Computed values

[HSE06] A-type lanthanum oxide, Hf_La-N_O complex, charge +1, spin 1/2, on the O site with 6 La at a mean 2.73 Å, about C1 symmetry, nucleus: La with 7 O at 2.35 to 2.85 Å, 4.83 Å from the atom with the most spin (remark: this charge is never the stable one; the isotropic part lacks core polarization): principal ¹³⁹La hyperfine coupling of smallest magnitude = 7.87 MHz, principal ¹³⁹La hyperfine coupling of second-largest magnitude = 8.09 MHz, largest-magnitude principal value of the HFC tensor A(¹³⁹La) = 12.6 MHz